{"formula": "MgAl2GeN4", "sg": "I-42m", "xc": "DFT (PBEsol)", "bulk modulus [GPa]": 180}
{"formula": "V2HfC2", "sg": "#166", "xc": "MACE-MPA-0 (machine-learned potential)", "remark": "without LO-TO splitting", "highest zone-center phonon [cm⁻¹]": 530}
{"formula": "CdY3C", "sg": "Pm-3m", "xc": "MACE-MPA-0 (machine-learned potential)", "longitudinal speed of sound in a polycrystal [km/s]": 4.870, "transverse speed of sound in a polycrystal [km/s]": 2.799, "elastic Debye temperature [K]": 321.5}
{"formula": "chalcopyrite AIS", "sg": "#122", "xc": "SevenNet-0 (machine-learned potential)", "lowest optical phonon at the zone centre (negative if imaginary) [cm⁻¹]": 33.63}
{"formula": "rock-salt SrO", "sg": "Fm-3m", "case": "+1.6% biaxial strain in the (001) plane, other dimensions held", "lab value": "unstrained SrO (Fm-3m): static permittivity 13.3 (273 K, at 2 MHz)", "xc": "r2SCAN meta-GGA", "static dielectric constant": 19.4}
{"formula": "PtNb2", "sg": "#140", "xc": "r2SCAN meta-GGA", "volume [Å³ per atom]": 17.7}
{"formula": "PbSn2Ni3", "sg": "#155", "xc": "DFT (PBEsol)", "density of states within about 0.4 eV of the Fermi level [states/eV per atom]": 0.524}
{"formula": "Pt3Se4Te2", "sg": "P3m1", "case": "at 1 GPa", "xc": "r²SCAN+D3(BJ)", "change in volume [%]": -2.143}
{"formula": "Na2Ag2SeTe", "sg": "P-6m2", "xc": "PET-OMAD-S (machine-learned potential)", "formation energy [eV per atom]": -0.50}
{"formula": "SnPbK2Cl6", "sg": "#146", "xc": "DFT (PBEsol)", "formation energy [eV per atom]": -1.49}
{"formula": "Ag2ZnSiSeS3", "sg": "P1", "xc": "r2SCAN meta-GGA", "mean distance from S to its 4 nearest neighbours [Å]": 2.401}
{"formula": "Sr6S5Se", "sg": "C2/m", "case": "+1.5% biaxial strain in the (001) plane", "xc": "DFT (PBEsol)", "remark": "without LO-TO splitting", "highest zone-center phonon [cm⁻¹]": 230}
{"formula": "Ba2As", "sg": "I4/mmm", "xc": "HSE03", "remark": "without LO-TO splitting", "highest zone-center phonon [cm⁻¹]": 137}
{"formula": "CaIn2O4 (calcium indate)", "sg": "#63", "xc": "DFT (PBEsol)", "remark": "without LO-TO splitting", "highest zone-center phonon [cm⁻¹]": 611}
{"formula": "Mo2WSe2Te4", "sg": "#156", "case": "-1% biaxial strain in the (0001) plane", "xc": "rVV10", "energy relative to the unstrained cell [meV/atom]": 2.484, "mean in-plane stress, positive in tension [GPa]": -1.593}
{"formula": "AlB2N2P", "sg": "#119", "xc": "DFT (PBEsol)", "remark": "doubtful", "static dielectric constant": 11.3}